Task: estimate the AM05 result for CuFe7C2 [P4/mmm].
Answer: spin polarisation near the Fermi level -34.35 % and largest spin moment on one atom 2.954 μB

Q: What does r2SCAN give for Mn2PCl [P3m1, #156]?
A: The net magnetic moment is 0.0 μB/atom.

Task: estimate the MACE-MPA-0 (machine-learned potential) result for Nb5SiC6 [P31m, #157].
Answer: elastic constant C44 76.41 GPa, Poisson's ratio (Hill average) 0.369, longitudinal speed of sound in a polycrystal 7.183 km/s, transverse speed of sound in a polycrystal 3.275 km/s and elastic Debye temperature 470.0 K

Q: What does PET-MAD-S 1.6 (machine-learned potential) give for Mo6AgS8 [R-3, #148] (-0.75% uniaxial strain along [1-100])?
A: The energy relative to the unstrained cell is 0.157 meV/atom and the uniaxial stress, positive in tension is -0.347 GPa.

Q: What does revPBE give for YSc2InN4 [P4mm, #99] (at 2.5 GPa)?
A: The mean electron effective mass is 0.28 m_e.

Task: estimate the BLYP result for β-disodium disulfide [P6_3/mmc, #194].
Answer: computed band gap 1.1 eV

Task: estimate the PBE result for ZrTa2C3 [Cmcm, #63] (remark: doubtful: it includes the strain energy of another functional's geometry).
Answer: formation energy -0.8 eV/atom

Task: estimate the PBEsol result for Pt2Ni6GeSi7 [Pm, #6] (remark: doubtful: it includes the strain energy of another functional's geometry).
Answer: formation energy -0.6 eV/atom